Calculated properties

The etch step (*O)3SiF + HF(g) + H2O(g) → (*O)2SiF2 + *OH + H2O(g) (HF breaking the Si-O back bond, with H2O as the proton's relay; biaxially strained by -2%) on α-cristobalite SiO2(101) slab terminated by 4.9 single Si–OH groups per nm² of surface (A_cell = 1.57 nm²) was studied in HSE06-D3(BJ)//r²SCAN+rVV10 with a CCSD(T) cluster correction (remark: r2SCAN+rVV10 missed its lab check on barriers), where its activation barrier relative to the adsorbed reactants equals 1.53 eV, its saddle-point energy relative to the separated-reactant asymptote equals 0.38 eV and its energy barrier for the back reaction from the adsorbed product complex equals 0.71 eV.

The etch step (*N)3Si(NH2) + HCl(g) → (*N)3SiCl + NH3(g) (HCl replacing NH2) on a-Si3N4 (NH2 areal density = 4.3 nm⁻², NH areal density = 4.3 nm⁻²) (reaction site: Si, initial bonds to N: 1.73, 1.73, 1.79 and 1.79 Å, bond broken: 1.73 Å, cell area: 1.16 nm²) was studied in HSE06-D3(BJ)//r²SCAN+rVV10 (remark: r2SCAN+rVV10 missed its lab check on barriers; a higher saddle may lie on the way; a proton is already shared or passed in the adsorbed state; its edge-sharing tetrahedra may be unusually reactive; one patch of a glass that a learned potential made; one site of one small amorphous model; the saddle covers only a later part of the step; the surface is metastable, as it has a lower form), where its activation barrier relative to the adsorbed reactants equals 1.23 eV.